Simulation summary

Q: What does r²SCAN give for an unsupported 1.19-nm-thick nanosheet with (001) faces, made of Mo2N [I41/amd] (18-atomic-layer-thick film)?
A: The relaxed interlayer spacing (layers 1 and 2 from the top, negative as they have swapped) is -0.298 Å, the relaxed interlayer spacing (layers 2 and 3 from the top) is 0.392 Å and the relaxed interlayer spacing (layers 3 and 4 from the top) is 1.618 Å.

Task: estimate the r²SCAN result for an unsupported 0.48-nm-thick nanosheet with (10-10) faces, made of Re [P63/mmc] (atomic layers: 4, termination: Re (both surfaces), as-cut outer layer spacing: 0.80 Å).
Answer: relaxed interlayer spacing (layers 1 and 2 from the top) 0.666 Å, relaxed interlayer spacing (layers 2 and 3 from the top) 1.562 Å and relaxed interlayer spacing (layers 3 and 4 from the top) 0.666 Å

Task: estimate the r²SCAN result for an unsupported 3.16-nm-thick nanosheet with (010) faces, made of HfSi2 [Cmcm] (21 atomic planes, both surfaces ending in Si 2.10 Å above the adjacent Hf plane as cut).
Answer: relaxed interlayer spacing (layers 1 and 2 from the top) 2.205 Å, relaxed interlayer spacing (layers 2 and 3 from the top) 0.606 Å and relaxed interlayer spacing (layers 3 and 4 from the top) 1.604 Å

Q: What does r²SCAN give for an unsupported 0.75-nm-thick nanosheet with (101) faces, made of Al2Cu [I4/mcm] (12 atomic layers, Al termination top and bottom, bulk-truncated d12(Al–Cu) = 0.34 Å, ordered O adatoms (4.3 nm⁻²) on the top face only)?
A: The relaxed interlayer spacing (layers 1 and 2 from the top) is 0.279 Å, the relaxed interlayer spacing (layers 2 and 3 from the top, negative as they have swapped) is -0.006 Å and the relaxed interlayer spacing (layers 3 and 4 from the top) is 1.545 Å.